Computed values

HSEsol predicts that Sr5Sc12TeSe24 [P-1] has a net magnetic moment of 0.00 μB per atom.

the study of a defect (r2SCAN+rVV10, against HSE06's band edges) gives a Pd-for-Ag substitution in AlZnCdAgS4 [I-4] a defect's formation energy in mid-gap, under the growth that favours it of 1.27 eV.

r2SCAN gives Ca4SiTe2 [I-42d] a density of 3.61 g/cm³, an energy above competing phases of 58 meV/atom and a cohesive energy of 3.78 eV/atom.

r2SCAN gives a (010)-oriented surface of SnZnBa6O2 [Pmma] an adsorption energy of whole NH3 in r2SCAN of -0.55 eV.

r2SCAN gives the (001) surface of Gd8Si8O27 [P1] a surface energy of 0.88 J/m².

r2SCAN predicts that Sc6Zr2N7 [Fm-3m] has a bulk modulus of 205 GPa.

r2SCAN gives Ga2PbO4 [Ama2] a bulk modulus of 67 GPa.

r2SCAN gives Al2CuNiTa2 [C2/m] a formation energy of -0.39 eV per atom.